DFT results

r²SCAN+rVV10 gives an α-In2Se3-type monolayer of Al2Se2Te (Se-Al-Se-Al-Te from the bottom) (the polar form is the one with its fourfold metal below, uniform polarization reversal at fixed lattice, starting with the fourfold metal below and sixfold above, s is the path length over all atoms) (remark: not checked against measurements) a central-anion displacement above the metal mid-height at s = 2.5 Å of -0.03 Å, a central-anion displacement above the metal mid-height at s = 2.92 Å of -0.16 Å, a central-anion displacement above the metal mid-height at s = 3.24 Å of -0.22 Å, a central-anion displacement above the metal mid-height at s = 3.61 Å of -0.28 Å, a central-anion displacement above the metal mid-height at s = 3.96 Å of -0.33 Å and a central-anion displacement above the metal mid-height at s = 4.31 Å of -0.36 Å.